Calculated properties

[DFT (PBE)] tetragonal Pt in I4/mmm, (001) biaxial strain, ε_∥ = -1%: unit-cell parameter a = 2.777 Å, lattice parameter c = 4.026 Å
[DFT (PBEsol)] rhombohedral CdB2HfO6 in R-3: unit-cell parameter a = 4.901 Å, lattice parameter c = 15.55 Å
[r2SCAN meta-GGA] rhombohedral Tl3AsSe3 in R3m, substitutional S impurity at the Se site, 1 out of 12: unit-cell parameter a = 10.17 Å, lattice parameter c = 7.098 Å, mean dopant–nearest-neighbour distance = 2.239 Å, ΔV_atom/V_atom = -0.577 %
[PBE+D3(BJ)] TaMoS2Te2 in P3m1, P substituting for S (next to 3 Mo), 1 in 8 (remark: doubtful: the cells may differ in a second way, such as a distortion that only some of them made, so their differences needn't come from the stated change): unit-cell parameter a = 3.404 Å, lattice parameter c = 12.69 Å, ΔV_atom/V_atom = 0.057 %
[DFT (PBEsol)] rutile-type OsO2, substitutional P impurity at the O site, 1 out of 16: unit-cell parameter a = 4.596 Å, lattice parameter c = 3.153 Å, ⟨d⟩ from the doped site to its 3 NNs = 2.128 Å, ΔV_atom/V_atom = 4.301 %
[DFT (PBEsol)] tetragonal ordered KTa0.5Nb0.5O3 in P4/mmm, substitutional Mo impurity at the Ta site, 1 out of 4: unit-cell parameter a = 3.975 Å, lattice parameter c = 7.958 Å, ⟨d⟩ from the doped site to its 6 NNs = 1.947 Å, ΔV_atom/V_atom = -0.733 %
[rev-vdW-DF2] monoclinic FeC2N2Te2 in C2/m: unit-cell parameter a = 10.96 Å, lattice parameter b = 3.833 Å, lattice parameter c = 6.248 Å, mass per unit volume = 4.708 g/cc, average distance from each atom to its closest neighbor = 1.529 Å, angle between the a and c axes of the conventional cell = 102.8 degrees
[DFT (PBE)] trigonal Ga3Al3As5Sb in P3m1, substitutional Si impurity at the Ga site (site 2 of 3), x_Si = 11.1%: unit-cell parameter a = 4.133 Å, lattice parameter c = 20.15 Å, ⟨d⟩ from the doped site to its 4 NNs = 2.440 Å, ΔV_atom/V_atom = 0.038 %